Simulation summary

According to HSE06, ZnMnSi2O6 [C2/c] has a theoretical band gap of 4.25 eV.
According to DD-RSH-CAM with spin-orbit coupling, MgAl2GeN4 [Pmn21] has a theoretical band gap of 5.63 eV.
At the HSE06 level, AgZn2AlS4 [I-42m] shows a theoretical band gap of 3.10 eV.
According to r2SCAN, GdTaB4 [P6/mmm] has a theoretical band gap of 0.00 eV.
At the r2SCAN level, BaAg2Zn3 [Cmcm] shows a theoretical band gap of 0.00 eV.
At the r2SCAN+rVV10 level, Mo3Se3Br [R-3] shows a theoretical band gap of 0.00 eV.
At the G0W0 with spin-orbit coupling level, t-HfO2 shows a theoretical band gap of 6.80 eV. Experimentally, HfO2 (monoclinic, P21/c) has a band gap of 6.0 eV (approximate).
At the r2SCAN level, CsAg(SeO4)2 [C2/m] shows a theoretical band gap of 1.03 eV.